DFT results

GGA-PBEsol predicts that Ag$_{6}$AuCuSc$_{4}$ (I4mm) has a density of states within about 0.4 eV of the Fermi level of 0.379 states/eV per atom.
GGA-PBEsol predicts that OPZr$_{3}$ (R3c) (R3 configuration, 100% heteroatomic pairs) has a density of states within about 0.4 eV of the Fermi level of 0.529 states/eV per atom and an energy relative to the R-3 order with 25% unlike pairs of 42.98 meV/atom.
r²SCAN predicts that Fe$_{6}$PdPt (Cm) has a density of states within about 0.4 eV of the Fermi level of 0.705 states/eV per atom, a spin polarisation near the Fermi level of -62.50 % and a largest spin moment on one atom of 3.110 μB.
DFT-LDA predicts that HfTiAu2Cu2In2 (I-4) has a density of states within about 0.4 eV of the Fermi level of 0.730 states/eV per atom.
vdW-DF-cx gives CaMgW4O10 (Amm2) (on the lattice of CaMgV4O10) a density of states within about 0.4 eV of the Fermi level of 0.281 states/eV per atom.
r²SCAN+rVV10 predicts that Cl$_{2}$Cr$_{2}$OTe (Pmmn) (under 1 GPa) has a density of states within about 0.4 eV of the Fermi level of 0.386 states/eV per atom, a spin polarisation near the Fermi level of 89.00 % and a largest spin moment on one atom of 3.172 μB.
rev-vdW-DF2 predicts that Hf$_{2}$NbS$_{10}$Zr$_{2}$ (P3m1) ((0001) biaxial strain, ε = +1%) has a density of states within about 0.4 eV of the Fermi level of 0.220 states/eV per atom, an energy relative to the unstrained cell of 2.180 meV/atom and a mean in-plane stress, positive in tension of 1.575 GPa.
rev-vdW-DF2 predicts that HfSTe$_{7}$Zr$_{3}$ (P3m1) has a density of states within about 0.4 eV of the Fermi level of 0.342 states/eV per atom.
GGA-PBEsol gives Nb3W6Ta2Mo (Immm) (at 4.5 GPa) a density of states within about 0.4 eV of the Fermi level of 0.550 states/eV per atom.
r²SCAN predicts that Co2Cu3NiAl6 (Pm) (+4.5% uniaxial strain along [001], other dimensions held) has a density of states within about 0.4 eV of the Fermi level of 0.375 states/eV per atom, an energy relative to the unstrained cell of 20.89 meV/atom and a uniaxial stress, positive in tension of 11.70 GPa.
MS0 gives MgCdCu3Sn (P63mc) a density of states within about 0.4 eV of the Fermi level of 0.219 states/eV per atom.
GGA-PBEsol predicts that CuSe$_{3}$SnSr (P2$_{1}$/m) (remark: doubtful: the average over energy may be far from the value at the Fermi level itself, and can even change the other way) has a density of states within about 0.4 eV of the Fermi level of 0.434 states/eV per atom.
GAM gives Ir$_{2}$Mn$_{3}$Ni$_{6}$Pd (Pmm2) a density of states within about 0.4 eV of the Fermi level of 1.020 states/eV per atom, a spin polarisation near the Fermi level of -7.97 % and a largest spin moment on one atom of 3.668 μB.
DFT-LDA gives CuMg$_{3}$RhY$_{3}$Zn (P$\bar{6}$) a density of states within about 0.4 eV of the Fermi level of 0.776 states/eV per atom.
vdW-DF2 predicts that NiRu$_{2}$ (Pnma) has a density of states within about 0.4 eV of the Fermi level of 1.215 states/eV per atom.
r²SCAN+rVV10 predicts that FeRu$_{5}$Sn$_{6}$ (C2/m) has a density of states within about 0.4 eV of the Fermi level of 0.599 states/eV per atom, a spin polarisation near the Fermi level of -29.19 % and a largest spin moment on one atom of 2.983 μB.
optB86b-vdW gives Ti2MoRh (Pm-3m) a density of states within about 0.4 eV of the Fermi level of 0.776 states/eV per atom.
vdW-DF2 predicts that Au$_{3}$C$_{6}$LiN$_{6}$Pd (P312) (remark: doubtful: the average over energy may be far from the value at the Fermi level itself, and can even change the other way) has a density of states within about 0.4 eV of the Fermi level of 0.340 states/eV per atom.
GGA-PBEsol predicts that CoGaZr$_{4}$ (P4/mcc) has a density of states within about 0.4 eV of the Fermi level of 1.255 states/eV per atom.
v2-sregTM predicts that LaCoNb2O7Br (P4/mmm) has a density of states within about 0.4 eV of the Fermi level of 0.256 states/eV per atom, a spin polarisation near the Fermi level of -85.50 % and a largest spin moment on one atom of 2.591 μB.
r²SCAN predicts that Co$_{2}$FeNi$_{9}$ (P4/mmm) (under 4 GPa) has a density of states within about 0.4 eV of the Fermi level of 0.947 states/eV per atom, a spin polarisation near the Fermi level of -71.03 %, a largest spin moment on one atom of 3.169 μB and an orbital moment of the most magnetic element of 0.052 μB.
GGA-PBEsol gives AgCr$_{4}$S$_{8}$Zn (F$\bar{4}$3m) a density of states within about 0.4 eV of the Fermi level of 0.357 states/eV per atom, a spin polarisation near the Fermi level of 87.90 %, a shear modulus (Hill average) of 29.85 GPa, a Young's modulus (Hill average) of 81.27 GPa, an elastic constant C11 of 130.1 GPa and an elastic constant C12 of 81.50 GPa.
GGA-PBEsol gives Zr4Ti4CdAg3 (I4mm) a density of states within about 0.4 eV of the Fermi level of 0.918 states/eV per atom.
DFT-LDA predicts that Ga3Al5N7P (P3m1) has a density of states within about 0.4 eV of the Fermi level of 0.063 states/eV per atom.
GGA-PBEsol predicts that O$_{8}$Ti$_{3}$V (Immm) (+1.5% biaxial strain parallel to (100), zero out-of-plane strain) has a density of states within about 0.4 eV of the Fermi level of 0.314 states/eV per atom, a spin polarisation near the Fermi level of 79.34 %, a largest spin moment on one atom of 0.835 μB, an energy relative to the unstrained cell of 6.142 meV/atom and a mean in-plane stress, positive in tension of 6.627 GPa.
GGA-PBEsol gives Au6Sn5 (C2/c) (+1.5% biaxial strain in the (001) plane, other dimensions held) (remark: doubtful: the k-mesh, or the interpolation on it, may be too coarse) a density of states within about 0.4 eV of the Fermi level of 0.388 states/eV per atom.
HSE predicts that Zr5Se8Te2 (P3m1) (-1% biaxial strain in the (0001) plane) has a density of states within about 0.4 eV of the Fermi level of 0.150 states/eV per atom.
GGA-PBEsol gives AgNi$_{4}$PdSn$_{8}$ (C2/m) ((001) biaxial strain, ε = -3%) a density of states within about 0.4 eV of the Fermi level of 0.349 states/eV per atom and a mean in-plane stress, positive in tension of -5.141 GPa.
r²SCAN+D3(BJ) gives Ga2AlN2Sb (P63mc) (remark: doubtful) a density of states within about 0.4 eV of the Fermi level of 0.180 states/eV per atom.
GGA-PBEsol predicts that Cd$_{2}$Zr (I4$_{1}$/amd) ((001) biaxial strain, ε = -0.75%) has a density of states within about 0.4 eV of the Fermi level of 0.868 states/eV per atom, an energy relative to the unstrained cell of 0.899 meV/atom and a mean in-plane stress, positive in tension of -0.830 GPa.
optPBE-vdW gives Fe2Ni9As (P4/mmm) (at 7.5 GPa) a density of states within about 0.4 eV of the Fermi level of 0.933 states/eV per atom, a spin polarisation near the Fermi level of -47.32 % and a largest spin moment on one atom of 2.864 μB.
GGA-PBEsol gives Pd$_{2}$Sc$_{7}$Te$_{2}$ (Imm2) (constrained to the Sc$_{7}$Ni$_{2}$Te$_{2}$ lattice) a density of states within about 0.4 eV of the Fermi level of 0.952 states/eV per atom.